| Formula | Symmetry | Method | Average volume per atom [Å^3/atom] |
|---|---|---|---|
| monoclinic GeNbTe6 | C2/m | r2SCAN+rVV10 | 29 |